First-principles data

Task: estimate the r2SCAN result for La3MgN3 in P4/mmm.
Answer: distance between the nearest magnesium and nitrogen atoms 2.21 Å and distance between the nearest lanthanum and nitrogen atoms 2.58 Å

Q: What does r2SCAN give for Ra2PdO3 in Immm?
A: The distance between the nearest palladium and oxygen atoms is 2.06 Å and the distance between the nearest radium and oxygen atoms is 2.78 Å.

Task: estimate the r2SCAN+rVV10 result for ZnCsI₃ in Cmc2₁, No. 36.
Answer: distance between the nearest zinc and iodine atoms 2.58 Å and distance between the nearest cesium and iodine atoms 3.94 Å

Q: What does r2SCAN give for Sc4Mo2C3S3 in C2/c?
A: The distance between the nearest molybdenum and carbon atoms is 2.08 Å, the distance between the nearest scandium and carbon atoms is 2.29 Å and the distance between the nearest scandium and sulfur atoms is 2.57 Å.

Task: estimate the r2SCAN+rVV10 result for PtNi₂Rb₂Se₄ in Fmmm, No. 69.
Answer: distance between the nearest nickel and selenium atoms 2.33 Å, distance between the nearest platinum and selenium atoms 2.46 Å and distance between the nearest rubidium and selenium atoms 3.60 Å

Q: What does r2SCAN give for FeRbH₄ in C2/m, No. 12?
A: The distance between the nearest iron and hydrogen atoms is 1.53 Å and the distance between the nearest rubidium and hydrogen atoms is 2.76 Å.

Task: estimate the r2SCAN result for In₉Rh₄Mg₁₁ in Cmmm, No. 65.
Answer: distance between the nearest magnesium and rhodium atoms 2.68 Å, distance between the nearest rhodium and indium atoms 2.85 Å and distance between the nearest magnesium and indium atoms 2.93 Å

Task: estimate the r2SCAN result for PdLiH in P4/mmm, No. 123.
Answer: distance between the nearest lithium and hydrogen atoms 1.96 Å and distance between the nearest palladium and hydrogen atoms 1.96 Å

Q: What does r2SCAN give for MgAg₆S₄ in P4₂/nmc, No. 137?
A: The distance between the nearest silver and sulfur atoms is 2.36 Å and the distance between the nearest magnesium and sulfur atoms is 2.41 Å.

Q: What does r2SCAN+U give for PtFeO₄ in I4₁md, No. 109?
A: The distance between the nearest iron and oxygen atoms is 1.95 Å and the distance between the nearest platinum and oxygen atoms is 1.96 Å.

Task: estimate the r2SCAN+U result for In₂CeNaBr₆ in R3, No. 146.
Answer: distance between the nearest cerium and bromine atoms 2.90 Å, distance between the nearest sodium and bromine atoms 2.93 Å and distance between the nearest indium and bromine atoms 3.28 Å

Q: What does r2SCAN+rVV10 give for Cs₂GeTe₂S in C2/m, No. 12?
A: The distance between the nearest germanium and sulfur atoms is 2.31 Å, the distance between the nearest germanium and tellurium atoms is 2.52 Å and the distance between the nearest cesium and tellurium atoms is 3.70 Å.

Task: estimate the r2SCAN result for Pt₂PdNi in R3m, No. 160.
Answer: distance between the nearest nickel and platinum atoms 2.59 Å and shortest Pd–Pd bond length 2.73 Å

Task: estimate the r2SCAN+U+rVV10 result for WHgCl₄ in P1̄, No. 2.
Answer: distance between the nearest tungsten and chlorine atoms 2.44 Å and distance between the nearest mercury and chlorine atoms 2.53 Å

Q: What does r2SCAN give for SnIr₄Sc₅ in P4/mmm, No. 123?
A: The distance between the nearest scandium and iridium atoms is 2.76 Å and the shortest Sn–Sn bond length is 3.15 Å.

Task: estimate the r2SCAN result for PtCuAu6 in P4/mmm.
Answer: shortest Au–Au bond length 2.81 Å, distance between the nearest copper and gold atoms 2.84 Å and distance between the nearest platinum and gold atoms 2.86 Å

Q: What does r2SCAN+rVV10 give for CsPH in P1?
A: The distance between the nearest phosphorus and hydrogen atoms is 1.45 Å and the distance between the nearest cesium and hydrogen atoms is 2.92 Å.

Q: What does r2SCAN give for Sr2CaPuO6 in P21/c?
A: The distance between the nearest plutonium and oxygen atoms is 2.05 Å, the distance between the nearest calcium and oxygen atoms is 2.32 Å and the distance between the nearest strontium and oxygen atoms is 2.49 Å.

Task: estimate the r2SCAN result for Sn₃Pd₂RhLa₃ in P6̄2m, No. 189.
Answer: distance between the nearest rhodium and tin atoms 2.81 Å, distance between the nearest palladium and tin atoms 2.96 Å and distance between the nearest lanthanum and palladium atoms 3.12 Å

Task: estimate the r2SCAN result for HfNiSrS₃ in P2₁/m, No. 11.
Answer: distance between the nearest nickel and sulfur atoms 2.24 Å, distance between the nearest hafnium and sulfur atoms 2.44 Å and distance between the nearest strontium and sulfur atoms 2.97 Å

Task: estimate the r2SCAN result for Ba2MgPt2In3 in Cm.
Answer: distance between the nearest magnesium and platinum atoms 2.75 Å, distance between the nearest platinum and indium atoms 2.79 Å and distance between the nearest barium and platinum atoms 3.16 Å

Task: estimate the r2SCAN result for IrNbHf₂ in P4/mmm, No. 123.
Answer: distance between the nearest hafnium and iridium atoms 2.83 Å and distance between the nearest hafnium and niobium atoms 2.95 Å

Task: estimate the r2SCAN+rVV10 result for AgKRb₂O₂ in Pnnm, No. 58.
Answer: distance between the nearest silver and oxygen atoms 2.02 Å, distance between the nearest rubidium and oxygen atoms 2.71 Å and distance between the nearest potassium and oxygen atoms 2.81 Å

Q: What does r2SCAN give for Os₂Zr₄C in Fd3̄m, No. 227?
A: The distance between the nearest zirconium and carbon atoms is 2.33 Å and the distance between the nearest zirconium and osmium atoms is 2.70 Å.

Q: What does r2SCAN give for Zn₃SiAs₄ in Pmn2₁, No. 31?
A: The distance between the nearest silicon and arsenic atoms is 2.35 Å and the distance between the nearest zinc and arsenic atoms is 2.42 Å.

Task: estimate the r2SCAN result for AlSc₃Si₂ in Immm, No. 71.
Answer: distance between the nearest aluminum and silicon atoms 2.71 Å and distance between the nearest scandium and silicon atoms 2.76 Å

Q: What does r2SCAN+rVV10 give for Tl3Y2CrSe6 in C2/m?
A: The distance between the nearest chromium and selenium atoms is 2.61 Å, the distance between the nearest yttrium and selenium atoms is 2.84 Å and the distance between the nearest thallium and selenium atoms is 3.23 Å.

Q: What does r2SCAN give for CsH2PO3Se in Cm?
A: The distance between the nearest hydrogen and oxygen atoms is 1.00 Å, the distance between the nearest phosphorus and oxygen atoms is 1.52 Å, the distance between the nearest phosphorus and selenium atoms is 2.13 Å and the distance between the nearest cesium and oxygen atoms is 3.23 Å.

Q: What does r2SCAN+U give for rubidium manganate(VI) in Pnma, No. 62?
A: The distance between the nearest manganese and oxygen atoms is 1.64 Å and the distance between the nearest rubidium and oxygen atoms is 2.82 Å.

Q: What does r2SCAN+rVV10 give for Ga₂CaTe₄ in Cccm, No. 66?
A: The distance between the nearest gallium and tellurium atoms is 2.62 Å and the distance between the nearest calcium and tellurium atoms is 3.35 Å.

Task: estimate the r2SCAN result for ScKRb₂F₆ in P2₁/c, No. 14.
Answer: distance between the nearest scandium and fluorine atoms 2.02 Å, distance between the nearest potassium and fluorine atoms 2.56 Å and distance between the nearest rubidium and fluorine atoms 2.83 Å

Task: estimate the r2SCAN result for GaPt₉Cr₂ in P4/mmm, No. 123.
Answer: distance between the nearest chromium and platinum atoms 2.74 Å, shortest Pt–Pt bond length 2.75 Å and distance between the nearest platinum and gallium atoms 2.76 Å